Computed values

Calculations on the (1 0 1) face of TaRh (P4/mmm) (9.1 Å film) with MVS yield a theoretical energy band gap of 0.00 eV. Experimentally, bulk TaRh (phase not stated) has a band gap of 0 eV (a metal, no gap).

With DFT-HSE06, we obtain for the (10-10) surface of Fe3As (P63/mmc) (8.7 Å film) (remark: doubtful) a workfunction of 4.59 eV.

Calculations on the neutral H interstitial in VMo3N4 (P-6m2) (32-atom cell) with TPSS yield a DOS within ~0.4 eV of EF of 0.378 states/eV per atom.

With DFT-HSE06, we obtain for a Sn dopant on a Zn site in CaZnIn5 (P4/mmm) (1 in 4) a DOS within ~0.4 eV of EF of 0.325 states/eV per atom.

With DFT-PBEsol, we obtain for SbVO4 (P21/c) (remark: not the ground state) a magnetic moment per atom of 0.32 Bohr magnetons per atom.

With AM05, we obtain for a neutral As monovacancy (site 1 of 3) in InAl5N3As3 (Cm) (36-atom cell) a theoretical E_gap (HOMO-LUMO) of 0.000 eV.

Calculations on the (1 1 0) face of ScHf4Rh5 (P4/mmm) (4.6 Å film) with DFT-HSE06 yield a theoretical energy band gap of 0.00 eV.

With HISS, we obtain for Co3Si (Cmcm) (remark: doubtful: the cells may be in different spin or electronic states, so their differences needn't come from the stated change) a DOS within ~0.2 eV of EF of 0.228 states/eV per atom, a near-EF spin polarization of 3.17 % and a largest local magnetic moment (spin contribution) of 2.152 Bohr magnetons.

With DFT-PBEsol, we obtain for a neutral F monovacancy (next to 1 Ca, 8 F, 2 La and 1 Na) in NaCaLaF6 (P3) (27-atom cell, from the pure elements) an E_f of 6.46 eV.

With MACE-MPA-0 (machine-learned potential), we obtain for Hg4Mg8TeS7Se4 (P3m1) a C44 of 12.85 GPa, a Γ-point frequency of the computational cell's topmost phonon branch of 325.4 cm-1, an E_mix (ref. HgMg2S2Se and HgMg2Te2Se, both P3m1) of 6.863 meV atom⁻¹, a Poisson's ratio (Hill) of 0.360, a longitudinal sound speed in the polycrystalline material of 3.890 km/s and a polycrystalline shear wave velocity of 1.819 km/s.

With r2SCAN+D3(BJ), we obtain for the (10-11) face of ilmenite-type ZnGeO3 (R-3) (8.2 Å film) a surface energy per unit area of 1.78 J m-2.

Calculations on Bi substituting for Sn (4-fold site) in Ca2Rh4GaSn3 (C222) (1 in 9) with DFT-r2SCAN yield an a-axis length of 6.232 Å, a b-axis length of 6.237 Å, a cell parameter along the c axis of 10.66 Å, an avg. dopant–NN distance (4 neighbors) of 2.637 Å and an atomic volume change ΔΩ/Ω0 of 0.849 %.